Calculated properties

PBEsol gives CsCl-type OsSi (remark: not checked against measurements) an electron-phonon coupling constant λ of 0.175, a transport electron-phonon coupling constant λ$_{tr}$ of 0.159 and a logarithmic average phonon frequency ω$_{log}$ of 16.3 meV.
scalar-relativistic MP2 gives an isolated neutral Ca–Zr atom pair (ΔE = E$_{pair}$ − ΣE_atom, lowest electronic state identified) (remark: not checked against measurements) an interatomic potential energy U(r) at r = 1.5 Å of 17.55 eV, an interatomic potential energy U(r) at r = 1.6 Å of 11.92 eV, an interatomic potential energy U(r) at r = 1.8 Å of 5.212 eV, an interatomic potential energy U(r) at r = 2 Å of 2.267 eV and an interatomic potential energy U(r) at r = 2.6 Å of 0.515 eV.
r2SCAN with half a core hole predicts that an O atom (neighbours Ga at 1.91 Å (which has 5 O), Zn at 1.98 Å (4 O), Zn at 2.06 Å (5 O), In at 2.08 Å (6 O); 3.38 Å from the defect) at an O vacancy (charge 0; the missing O was bonded to 2 In and 1 Zn; nearest metals In at 1.7 Å, Zn at 1.8 Å, In at 1.9 Å, In at 3.3 Å and Zn at 3.3 Å) in a-InGaZnO (In:Ga:Zn = 3:1:1) (broadening width 1 eV, energies corrected to reproduce the experimental peak in ZnO) (remark: such values missed their lab check; a learned potential made the glass; it may ionize in a larger cell; includes a lasting rearrangement of the glass) has an O K-edge onset energy (σ = 0.25 Mb) of 532.36 eV, a centroid energy of the O K-edge absorption spectrum between 528 and 548 eV of 538.99 eV, an energy position of peak 1 of 2 in the O K-edge X-ray absorption near-edge structure of 535.7 eV and a photon energy of O K-edge absorption peak 2 of 2 of 537.2 eV.
r2SCAN ΔSCF on r2SCAN+rVV10 geometries gives an F atom (in C4F5; bonded to C; F-C 1.30 Å; one of 2 alike) of reacted hexafluorobutadiene (split into C4F5 (on Hf and O) and F (on Hf)) on clean monoclinic HfO$_{2}$($\bar{1}$11) slab (adsorbed at a surface density of 0.76 × 10¹⁴ per cm²) (remark: not checked against measurements; other products may be lower) a ΔBE(F 1s) vs. F bonded to C at 1.31 Å in C$_{4}$F$_{6}$(g) of -1.09 eV, an initial-state part of the F 1s shift (relative to F bonded to C in gaseous C4F6, 1.31 Å from its heavy neighbour) of -0.09 eV and a final-state (screening) part of the F 1s shift (relative to F bonded to C in gaseous C4F6, 1.31 Å from its heavy neighbour) of -1.00 eV.
r2SCAN gives polar Pca2₁ orthorhombic Hf$_{0.75}$Zr$_{0.25}$O$_{2}$ (no applied stress, Hf$_{24}$Zr$_{8}$O$_{64}$ quasirandom supercell (one configuration), homogeneous reversal via polar-spacer layer interchange) (remark: the same calculation in r2SCAN+rVV10 missed its lab check; another path to the same state is lower; real films switch at far lower fields) an E$_{c}$ (intrinsic, max. path slope, forward) of 15.0 MV/cm and an intrinsic coercive field for backward switching, from the steepest slope of the energy path of 15.1 MV/cm.
ωB97M-V/SMD//B3LYP-D4 gives the aqueous cleavage of the Ge-Ge bond of GeH3-GeH3 (a cluster model of germanium) by HF2⁻ (extra explicit H2O: 3, etchant: 1 mol/L, pathway: direct, no adduct) (remark: this method missed its lab check) an E$_{el}$(reactant complex) − E$_{el}$(separated reactants) of -19.0 kJ mol⁻¹, an electronic energy of the reaction intermediate (bond broken, new group bound to the centre) relative to the isolated reactants of 89.1 kJ mol⁻¹, an electronic energy change from the isolated reactants to transition state 2 (hydrogen transfer) of 98.4 kJ mol⁻¹ and a ΔE$_{elec}$ of the product complex vs. separated reactants of -22.2 kJ mol⁻¹.
HSE06 on r2SCAN geometries predicts that an O atom (bonded to 2 In, 1 Ga and 1 Zn; 3.62 Å from the defect) at interstitial H (charge -1; as a hydroxyl; nearest metals Ga at 2.4 Å, Ga at 2.5 Å, In at 2.6 Å, Zn at 3.0 Å and In at 3.1 Å) in amorphous In-Ga-Zn oxide (In:Ga:Zn = 5:1:3) (remark: such values missed their lab check; a learned potential made the glass; it may ionize in a larger cell; metals trap two of the electrons, and in HSE06 such forms are almost never as stable as charge +1; includes a lasting rearrangement of the glass) has a ¹⁷O NMR quadrupolar coupling parameter C_Q of 2.52 MHz.
LAK with a full core hole on r2SCAN geometries predicts that an O atom (neighbours Zn at 1.91 Å (which has 3 O), Zn at 1.96 Å (5 O), In at 2.08 Å (4 O); 2.77 Å from the defect) at an O vacancy (charge 0; the missing O was bonded to 1 In, 1 Ga and 2 Zn; nearest metals Ga at 1.7 Å, Zn at 1.7 Å, Zn at 1.9 Å, In at 2.8 Å and Ga at 3.5 Å) in a-InGaZnO (In:Ga:Zn = 1:3:6) (broadening width 1 eV, energies corrected to reproduce the experimental peak in ZnO) (remark: not checked against measurements; a learned potential made the glass) has a X-ray absorption cross-section σ at O K-edge peak 1 of 3 of 0.88 Mb, a σ$_{peak}$ (O K-edge, 2nd of 3 peaks) of 0.41 Mb and a photoabsorption cross-section σ at the 3rd of 3 O K-edge peaks of 0.45 Mb.
optB88-vdW//r2SCAN+rVV10 gives (benzene)(1,3-cyclohexadiene)ruthenium adsorbed on a full inhibitor layer of aniline (bound by aniline → C6H6N* + ½ H2; 4.5 per nm²), less one molecule per cell, on TiN (100), bare (supercell area of 1.78 nm²) (remark: not checked against measurements; its electronic state is in doubt) an E$_{ads}$ of the molecule (negative = bound) of -0.86 eV.
DD-r2SCAN predicts that P on N's site next to a vacancy of N in wurtzite GaN in P63mc (in its lowest form at each charge) (remark: not checked against measurements) has a charge-state -1 relaxation volume, Fermi level pinned to the valence band edge of 12.4 Å3, a relaxation volume in charge state -1 with the Fermi level at the conduction band minimum of 6.4 Å3, a strain derivative of the defect formation energy, dE_f/dε, for biaxial tension in the (001) plane, q = -1, E$_{F}$ at the VBM of -159 meV/%, a lowest slope of formation energy vs. tensile strain among defect orientations, uniaxial stress along [100], charge -1, Fermi level at the valence band maximum of -106 meV/% and a strain coefficient of the formation energy (tension positive) for uniaxial loading along [100] with free lateral relaxation, most positive over orientations, charge -1, Fermi level at E$_{V}$ of 50 meV/%.
r2SCAN+rVV10 predicts that Mg-doped monoclinic Hf$_{0.5}$Zr$_{0.5}$O$_{2}$ (P21/c) with Mg on 6.25% of cation sites and charge-compensating vacancies on 3.12% of O sites (Hf$_{15}$Zr$_{15}$Mg$_{2}$O$_{62}$ SQS supercell, one configuration, matched to the polar phase's (111) plane at +2% biaxial strain, own lowest-energy orientation) has an average Bader charge of Mg of 1.77 e, an average Bader charge of Hf of 2.71 e, an average Bader charge of Zr of 2.68 e and an average Bader charge of O of -1.36 e.
unimolecular rate theory on ωB97M(2)//PBE0-D3(BJ) predicts that gaseous AlH2(hfac) (10 Pa in 100 Pa of N2, hfac: hexafluoroacetylacetonate) (remark: the same calculation in ωB97M-V missed its lab check on main-group rates) has a log10 of an upper bound on the summed rates of all one-step unimolecular decomposition channels in s⁻¹ at 100 °C of -22.1, a log10 of an upper bound on the summed rates of all one-step unimolecular decomposition channels in s⁻¹ at 200 °C of -14.0, a log10 of an upper bound on the summed rates of all one-step unimolecular decomposition channels in s⁻¹ at 300 °C of -8.7, a log10 of an upper bound on the summed rates of all one-step unimolecular decomposition channels in s⁻¹ at 400 °C of -5.0 and a T at which k$_{uni}$,max = 0.01 s⁻¹ (upper bound, all one-step unimolecular decomposition channels) of 510 °C.
optB88-vdW//rev-vdW-DF2 gives the surface reaction cyclo[C(CH$_{2}$CH$_{3}$)(SiH)CHCHCHCH](ads) → EtCp(ads) + SiH(ads) on Ni-terminated δ-Ni$_{2}$Si(100) (b < a < c setting) (remark: the same calculation in rev-vdW-DF2 missed its lab check) an activation energy from the adsorbed reactant of 0.64 eV.
PBE0-D3(BJ)//ωB97X-D3(BJ) gives the F-loss channel forming RuF(CO)4⁻ in DEA to gaseous RuF2(CO)4 (remark: not checked against measurements) a 0 K thermochemical limit for the reaction of 1.12 eV.
transition-state theory on rev-vdW-DF2//r2SCAN+rVV10 predicts that HfCl4 adsorbed on a full inhibitor layer of pivalic acid (bound by tBuCOOH + OH* → C5H9O2* + H2O; 2.8 per nm²) on a-SiO$_{2}$ with an OH site density of 4.1 sites/nm² (supercell area of 1.45 nm²) (remark: not checked against measurements; one patch of a glass that a learned potential made; the slab has a lower form; with estimated vibrations) has an Arrhenius activation energy of molecular desorption at 250 °C of 0.79 eV, a decadic logarithm of the molecular desorption rate constant in s⁻¹ at 150 °C of 8.5, a decadic logarithm of the molecular desorption rate constant in s⁻¹ at 250 °C of 10.3 and a decadic logarithm of the molecular desorption rate constant in s⁻¹ at 350 °C of 11.5.
ωB97X-D3(BJ) predicts that gaseous IrMeF (name: fluoro(methyl)iridium) (remark: a ground state's spin is unsure) has a Hirshfeld charge q(Ir) of 0.23 e, a Hirshfeld charge of the methyl ligand of 0.04 e, a Hirshfeld charge q(F) of -0.27 e, a Hirshfeld N$_{α}$ − N$_{β}$ for the Ir atom of 0.99, a Hirshfeld spin population of the methyl group of 0.00 and a Hirshfeld N$_{α}$ − N$_{β}$ for the F atom of 0.01.